Calculated properties

Q: What does r2SCAN meta-GGA give for MgZr2Rh2 (#127)?
A: The permittivity at 633 nm (ε1) is 5.7 and the permittivity at 633 nm (ε2) is 17.

Q: What does r2SCAN meta-GGA give for SrPt2B (#180)?
A: The interband ε2 (0.5 eV) is 77, the interband ε2 (0.75 eV) is 28, the interband ε2 (1 eV) is 19, the interband ε2 (1.25 eV) is 28, the interband ε2 (1.5 eV) is 23 and the interband ε2 (2 eV) is 15.

Q: What does r2SCAN meta-GGA give for ordered Ba0.2Ca0.8Ag (#123)?
A: The nearest neighbours (Ca–Ag) is 3.14 Å and the nearest neighbours (Ba–Ag) is 3.53 Å.

Task: estimate the r2SCAN+rVV10 result for Ba3As2S8 (#166).
Answer: elastic constant (C11) 78.0 GPa, elastic constant (C12) 33.0 GPa, elastic constant (C13) 20.4 GPa, elastic constant (C33) 85.1 GPa, elastic constant (C44) 14.2 GPa and elastic constant (C14) -0.8 GPa

Q: What does r2SCAN shifted to the HSE06 gap give for Ba3LaNp2O9 (#8)?
A: The refractive index at long wavelengths is 2.01, the electronic permittivity is 4.05, the refractive index at 589 nm is 2.08, the birefringence at long wavelengths is 0.046, the birefringence at 589 nm is 0.081 and the Abbe number is 14.

Task: estimate the r2SCAN meta-GGA result for Sc12AgAl3 (P4/mmm).
Answer: nearest neighbours (Sc–Al) 3.12 Å, nearest neighbours (Sc–Sc) 3.12 Å and nearest neighbours (Sc–Ag) 3.13 Å

Q: What does r2SCAN meta-GGA give for CsSb2F7 (#15)?
A: The mean electron effective mass is 1.70 electron masses.

Q: What does r2SCAN+rVV10 give for Rb3TbY2S6 (#12) (remark: 4f levels left out)?
A: The energy above hull is 0.0 meV/atom and the density is 4.02 g/cm³.